[r2SCAN] amorphous Ga-Zn-O with Ga:Zn = 1:2, Ga atom (bonded to 4 O; 3.12 Å from the defect) at an O vacancy (charge +2; the missing O was bonded to 1 Ga and 3 Zn; nearest metals Zn at 2.1 Å, Ga at 2.3 Å, Zn at 2.5 Å, Zn at 2.7 Å and Zn at 2.9 Å) (remark: not checked against measurements; a learned potential made the glass; includes a lasting rearrangement of the glass; without the cell's charged background, about 0.2 eV higher per unit of positive charge; with the core hole its sign may differ): initial-state chemical shift of the Ga 1s binding energy from its mean in the defect-free film = 0.71 eV, initial-state Ga 1s core-level binding energy shift relative to the same atom in the defect-free structure = 0.37 eV
[r2SCAN] amorphous oxide with a metal composition of In:Ga:Zn = 2:1:1, Ga atom (bonded to 4 O; 3.70 Å from the defect) at an O vacancy with one H 2.6 Å away (charge -1; as H on metal; the missing O was bonded to 3 In; the metals nearest to the vacant site are In at 1.7 Å, In at 1.8 Å, In at 2.3 Å, In at 3.1 Å and Ga at 3.4 Å) (remark: not checked against measurements; a learned potential made the glass; it may ionize in a larger cell; metals trap two of the electrons, and in HSE06 such forms are almost never as stable as charge +1; without the cell's charged background, about 0.2 eV higher per unit of positive charge; with the core hole its sign may differ): initial-state chemical shift of the Ga 1s binding energy from its mean in the defect-free film = -0.27 eV, initial-state Ga 1s core-level binding energy shift relative to the same atom in the defect-free structure = -0.24 eV
[r2SCAN] amorphous In-Ga-O with In:Ga = 1:1, Ga atom (bonded to 5 O; 3.89 Å from the defect) at interstitial H (charge +1; as a hydroxyl; nearest metals Ga at 2.4 Å, Ga at 2.5 Å, In at 2.6 Å, In at 2.6 Å and In at 2.7 Å) (remark: not checked against measurements; a learned potential made the glass; without the cell's charged background, about 0.2 eV higher per unit of positive charge; with the core hole its sign may differ): initial-state chemical shift of the Ga 1s binding energy from its mean in the defect-free film = 0.13 eV, initial-state Ga 1s core-level binding energy shift relative to the same atom in the defect-free structure = -0.01 eV
[r2SCAN] amorphous oxide with a metal composition of In:Ga:Zn = 1:3:2, Ga atom (bonded to 4 O; 2.78 Å from the defect) at an O vacancy (charge +2; the missing O was bonded to 2 In and 1 Ga; nearest metals In at 2.2 Å, Ga at 2.8 Å, In at 3.0 Å, Zn at 3.2 Å and Ga at 3.3 Å) (remark: not checked against measurements; a learned potential made the glass; without the cell's charged background, about 0.2 eV higher per unit of positive charge; with the core hole its sign may differ): initial-state chemical shift of the Ga 1s binding energy from its mean in the defect-free film = 0.12 eV, initial-state Ga 1s core-level binding energy shift relative to the same atom in the defect-free structure = 0.48 eV